Calculated properties

PBEsol on HSE06 geometries gives a H interstitial (H$_{i}$) in theta-Al$_{2}$O$_{3}$ (charge 0, spin 1/2, about Cs symmetry, nucleus: Al with 4 O at 1.76 to 1.82 Å and 1 H at 1.98 Å, 1.98 Å from the atom with the most spin, mean of 2 alike) (remark: this charge is never the stable one) a quadrupole coupling constant C$_{Q}$(²⁷Al) of 4.32 MHz and a net spin within the atom's Voronoi cell of 0.029 electrons.
DD-PBE0 on HSE06 geometries gives P on N's site in wurtzite AlN (P63mc) (charge +3, spin 1/2, about C1 symmetry, nucleus: Al with 4 N at 1.87 to 1.91 Å, 4.97 Å from the atom with the most spin) (remark: a lower, rearranged state exists) a quadrupole coupling constant C$_{Q}$(²⁷Al) of -3.66 MHz and a net spin within the atom's Voronoi cell of 0.007 electrons.